Computed values

- ordered Sn0.5Si0.5O2 in Cmmm, No. 65, (010) slab, d_slab = 12.9 Å: LAK ionization potential 7.6 eV